DFT results

Compound & Symmetry & Case & Theory & Remark & Result \\
\hline
Sn5Si7 & Pmm2, #25 & neutral silicon-site vacancy (site 3 of 7), 24-atom cell & PBEsol0 & doubtful: the moment doesn't fit the electron count, so bands are partly filled on this k-mesh & calculated gap between the highest occupied and lowest unoccupied levels 0.000 eV; cell spin magnetic moment 0.749 μ_B; largest on-site spin moment 0.059 μ_B \\
AlSCl & P21/m, #11 & neutral sulfur antisite on the chlorine site, 48-atom cell & RS-DDH & - & calculated gap between the highest occupied and lowest unoccupied levels 3.207 eV; cell spin magnetic moment 1 μ_B; largest on-site spin moment 0.561 μ_B \\
CoUO4 & Imma, #74 & iron-on-cobalt substitution, 1 in 4 & PBEsol+SOC & - & calculated gap between the highest occupied and lowest unoccupied levels 0.000 eV \\
pilsenite (Bi4Te3) & R-3m & S substituting for Te (6-fold site), 1 in 12 & HSE06 hybrid DFT & doubtful: the k-points may have missed a band edge, or a crossing of bands & calculated gap between the highest occupied and lowest unoccupied levels 0.053 eV \\
Si6Ge5Sn & Pm, #6 & neutral silicon-site vacancy (site 1 of 6), 24-atom cell & mTASK & - & calculated gap between the highest occupied and lowest unoccupied levels 0.000 eV \\
Ga3In2P2As3 & Cm, #8 & zinc-on-indium substitution (next to 3 As and 1 P), 1 in 6 & WC & - & calculated gap between the highest occupied and lowest unoccupied levels 0.000 eV \\
CoAgRb2Cl6 & Fm-3m, #225 & zinc-on-cobalt substitution, 1 in 4 & BEEF-vdW & - & calculated gap between the highest occupied and lowest unoccupied levels 0.000 eV \\
PtSn3SSe7 & P1, #1 & tellurium-on-selenium substitution (site 7 of 7), 1 in 14 & SG4 & - & calculated gap between the highest occupied and lowest unoccupied levels 0.188 eV \\
Fe2P2O7 & C2/m, #12 & - & SCAN0 & - & calculated gap between the highest occupied and lowest unoccupied levels 5.252 eV; largest on-site spin moment 3.743 μ_B \\
PbO2 & Pnnm, #58 & fluorine-on-oxygen substitution, 1 in 16 & DFT (PBEsol) & - & calculated gap between the highest occupied and lowest unoccupied levels 0.000 eV \\
BiRh2La5 & Fmmm, #69 & lead-on-bismuth substitution, 1 in 4 & r2SCAN meta-GGA & - & calculated gap between the highest occupied and lowest unoccupied levels 0.000 eV \\
Cd2Cs2SPo2 & C2/m, #12 & neutral cadmium-site vacancy, 28-atom cell & HSE06 hybrid DFT & - & calculated gap between the highest occupied and lowest unoccupied levels 0.000 eV \\
ordered Ge0.25Si0.75 & P3m1, #156 & neutral silicon-site vacancy (site 4 of 6), 32-atom cell & HSE06 hybrid DFT & - & calculated gap between the highest occupied and lowest unoccupied levels 0.000 eV \\
Hg2CdS3 & I-4m2, #119 & - & BLYP & - & calculated gap between the highest occupied and lowest unoccupied levels 0.102 eV \\
pyrite-type PdN2 & - & scandium-on-palladium substitution, 1 in 8 & HSE06 hybrid DFT & - & calculated gap between the highest occupied and lowest unoccupied levels 0.000 eV \\
Ra2Si & Fm-3m, #225 & germanium-on-silicon substitution, 1 in 8 & r2SCAN meta-GGA & - & calculated gap between the highest occupied and lowest unoccupied levels 0.034 eV \\
Al5In3PAs7 & Cm, #8 & silicon-on-aluminum substitution (site 2 of 5), 1 in 15 & BLYP+D3 & - & calculated gap between the highest occupied and lowest unoccupied levels 0.000 eV \\
Pb7S4Se3 & P1, #1 & - & DFT-LDA & - & calculated gap between the highest occupied and lowest unoccupied levels 0.133 eV \\
GaAl2AsSb2 & P3m1 & Sn substituting for As (next to 4 Al), 1 in 8 & N12 & - & calculated gap between the highest occupied and lowest unoccupied levels 0.000 eV \\
Al3In5As2Sb6 & Pm, #6 & selenium-on-antimony substitution (site 1 of 6), 1 in 12 & r2SCAN meta-GGA & - & calculated gap between the highest occupied and lowest unoccupied levels 0.000 eV \\
Al4InP2As3 & I-4m2, #119 & cadmium-on-indium substitution, 1 in 5 & r2SCAN0 & - & calculated gap between the highest occupied and lowest unoccupied levels 0.000 eV; largest on-site spin moment 0.082 μ_B \\
ordered PbSe0.5Te0.5 & Pmmn, #59 & antimony-on-tellurium substitution, 1 in 8 & WC & - & calculated gap between the highest occupied and lowest unoccupied levels 0.000 eV \\
ordered Ge1.5Si1.5C4 & R3m, #160 & arsenic-on-germanium substitution (site 2 of 3), 16.7% As & r2SCAN meta-GGA & - & calculated gap between the highest occupied and lowest unoccupied levels 0.000 eV \\
Ga4N3As & Pm, #6 & neutral nitrogen-site vacancy (site 3 of 3), 32-atom cell & HSE06 hybrid DFT & - & calculated gap between the highest occupied and lowest unoccupied levels 0.000 eV \\